At the r2SCAN level, CoCuNiRh [Pmm2, no. 25] (remark: doubtful: it includes the strain energy of another functional's geometry) shows an energy of mixing from RhCo2Ni and RhCu2Ni in the Pmm2 structure of 50.08 meV/atom.